DFT results

DFT (r2SCAN) predicts that Fe2Pd6Cu (space group Fmmm) has a maximum magnetic moment on an individual atom of 3.50 μB, a magnetization of 0.79 T, an abs(P(E_F)) of 57 % and a min(E_non-FM) − E_FM of 25 meV per magnetic atom. DFT (r2SCAN) gives SrN4 (space group I4/mmm) (remark: the magnetic order is undecided) a maximum magnetic moment on an individual atom of 0.04 μB, a magnetization of 0.08 T, an abs(P(E_F)) of 0.00 % and a min(E_non-FM) − E_FM of 0.4 meV per magnetic atom. r²SCAN+U predicts that Na4Fe3Ge3O12(O3) (space group P-4) has a maximum magnetic moment on an individual atom of 3.82 μB, a magnetization of 0.03 T and a min(E_non-FM) − E_FM of -7 meV per magnetic atom. r²SCAN+U predicts that Na2BaCoO4 (space group I-42m) has a maximum magnetic moment on an individual atom of 3.02 μB, a magnetization of 0.49 T and a min(E_non-FM) − E_FM of 10 meV per magnetic atom.